## Al3Sc(111)/HfO2(001) (tetragonal zirconia structure) interface
r2SCAN+rVV10 with HSE06 band edges results
n-type Schottky barrier height: 1.45 eV

## cubic ScPt3(111)/tetragonal W5Si3(101) interface
r2SCAN+rVV10 results
W_sep: 4.18 J/m²
minimum interfacial distance: 2.39 Å
contact potential difference Φ(ScPt3) − Φ(W5Si3): 0.23 eV

## TiAl on Si(001)
r2SCAN results
interface energy per unit area: 0.31 J/m²

## orthorhombic BiTaO4(010) on an orthorhombic ZrO2(210) substrate
r2SCAN+rVV10 with HSE06 band edges results
barrier height for holes going from BiTaO4 to ZrO2: 0.30 eV
barrier height for electrons going from ZrO2 to BiTaO4: -0.98 eV